First-principles data

Task: estimate the DD-r²SCAN result for Ge on the Si site complexed with a Si monovacancy in beta-Si3N4 (space group #176) (in its lowest form at each charge) (remark: not checked against measurements).
Answer: relaxation volume of the defect with charge -2, electron chemical potential at the VBM 2.3 Å^3, defect relaxation volume in charge state -2 at E_F = E_CBM -2.2 Å^3, formation energy shift per percent of tensile biaxial (001) strain, q = -2, at E_F = E_V 33 meV/%, lowest slope of formation energy vs. tensile strain among defect orientations, uniaxial stress along [100], charge -2, Fermi level at the valence band maximum -38 meV/% and strain coefficient of the formation energy (tension positive) for uniaxial loading along [100] with free lateral relaxation, most positive over orientations, charge -2, Fermi level at E_V 101 meV/%

Task: estimate the r²SCAN with a full core hole result for an O atom (neighbours In at 2.07 Å (which has 6 O), In at 2.12 Å (6 O), In at 2.21 Å (6 O)) in InGaZnO4 in the amorphous state (defect-free, quenched sample 6, 1 eV broadening, energy scale calibrated to ZnO's measured peak) (remark: not checked against measurements; a learned potential made the glass).
Answer: σ_peak (O K-edge absorption, 1st of 2 peaks) 1.09 Mb and cross section at the 2nd of 2 maxima in the O K-edge NEXAFS 0.80 Mb

Task: estimate the PBEsol ΔSCF on r²SCAN+rVV10 geometries result for a Cl atom (bonded to Zr of the surface; accepting 2 H bonds from O) of reacted SiMe3Cl (split into C3H9Si (on O) and Cl (on Zr)) on hydroxylated (-111) surface of monoclinic ZrO2 with 4.5 bridging OH groups per nm² (coverage 0.75 per nm²) (remark: not checked against measurements; other products may be lower).
Answer: Cl 2p3/2 core-level shift vs. Si-bonded Cl in gaseous Me3SiCl -2.61 eV

Q: What does r²SCAN on r²SCAN+rVV10 geometries give for the reaction Si-O + H2O → Si-OH + H-O of one molecule with one Si-O bond in La2Si2O7 in the amorphous state (at one 1.61 Å bond picked for a low transition state, with the attacked Si bonded to 4 O, and the leaving O to 1 Si and 2 La at angles of 115° and 144° to the bond) (remark: not checked against measurements; a learned potential made the glass; other bonds change too; the search is unsure in glasses with a metal)?
A: The energy of the unreacted molecule adjacent to the bond vs. the isolated molecule and guest-free glass is -0.20 eV.

Q: What does ωB97M-V//ωB97X-D3(BJ) give for the gas-phase dissociation AlH(NiPr2)⁺ → AlH + NiPr2⁺ (rearranged) (remark: not checked against measurements)?
A: The dissociation energy (T = 0 K) is 1.65 eV.

Task: estimate the B2GP-PLYP-D3(BJ)//ωB97X-D3(BJ) result for the MoH + F⁻ channel of DEA to gaseous MoHF (remark: not checked against measurements).
Answer: 0 K thermochemical threshold energy 1.69 eV

Q: What does r2SCAN give for As on the Si site complexed with H at an interstitial site in 4H-SiC (in its lowest form at each charge) (remark: the pair may not be bound; not checked against measurements)?
A: The algebraically smallest eigenvalue of P_ij, the elastic dipole tensor, in the +2 charge state with E_F at the valence-band edge (positive if the crystal expands) is 1.2 eV, the intermediate principal component of the defect elastic dipole in charge state +2, Fermi energy at the valence-band maximum, positive for a defect that expands the host is 6.3 eV and the elastic dipole tensor, max. principal value (q = +2, E_F at VBM, > 0 for expansion) is 12.1 eV.

Task: estimate the r2SCAN result for interstitial N segregated to the RuAl(110)/3C-SiC(111) interface with Si termination of the SiC (one solute atom per 1.64 nm², matched at 13:20 surface cells, rotated by 16.1°, SiC strained by 0.8% and -1.3%) (remark: not checked against measurements; an idealized interface, with no sites tried inside the SiC).
Answer: most negative segregation energy from an interstitial site in bulk RuAl (negative if segregation is favoured) -1.43 eV

Task: estimate the RPBE + dilute-defect thermodynamics result for a Si monovacancy in tetragonal Si3 W5 (space group #140) (the 8h Si site) (remark: not checked against measurements).
Answer: E_f,eff (low T, stoichiometric composition) 1.39 eV

Q: What does r2SCAN give for the 19 O atoms (those within 4 Å of the defect) at an O vacancy holding two H (charge 0; as two H on metals; the missing O was bonded to 3 Ga; nearest metals Ga at 1.8 Å, Ga at 1.8 Å, Ga at 2.5 Å, Ga at 3.1 Å and Ga at 3.5 Å) in Ga2O3 in the amorphous state (remark: not checked against measurements; a learned potential made the glass)?
A: The average O 1s XPS binding-energy shift (initial-state approximation, referenced to the same atoms without the defect) is 0.06 eV.

Task: estimate the HISS result for self-trapped holes (a peroxide at charge +2) in amorphous Ga-Zn oxide (Ga:Zn = 5:1) (on atoms within a few Å of an O site at the top of the valence band, originally bonded to Ga at 1.88 Å, Ga at 1.91 Å, Zn at 1.92 Å) (remark: a learned potential made the glass; not checked against measurements, and a related check on crystals missed; one site in one model).
Answer: (+2/0) CTL below the CBM 3.06 eV and (+2/0) CTL above the VBM 1.20 eV

Q: What does optB88-vdW//r²SCAN+rVV10 give for tetrakis(dimethylamido)titanium adsorbed on a full inhibitor layer of acetylacetone (enol) (bound by Hacac → C5H7O2* + ½ H2; 2.5 per nm²) on Ru (0001), bare (1.57 nm² cell) (remark: not checked against measurements)?
A: The energy change on adsorption of the intact molecule (negative if bound) is -1.12 eV.